DFT results

| formula | space group | theory | remark | ΔH_mix relative to LiAlS₂ (P4̄m2) and LiGaS₂ (P4̄m2) [meV per atom] |
|---|---|---|---|---|
| Li₃Al₂GaS₆ | C2 | LDA | doubtful: it includes the strain energy of another functional's geometry | 1.585 |